DFT results

r2SCAN run on Gd2ZrO5 (space group P21/c), (21-1) surface finished: γ_surf = 0.98 J m⁻²